First-principles data

[DFT (PBEsol)] Ga5P2As2Sb in Imm2, (100) surface, 8.0 Å film: ⟨d_NN⟩ = 2.407 Å, height difference between the highest and lowest nuclei in the film = 7.190 Å, minimum atomic pair distance r_min = 2.326 Å
[DFT (PBE)] FeB-type TiSi in Pnma, (001) surface, 5.0 Å film: ⟨d_NN⟩ = 2.475 Å, height difference between the highest and lowest nuclei in the film = 4.359 Å, minimum atomic pair distance r_min = 2.390 Å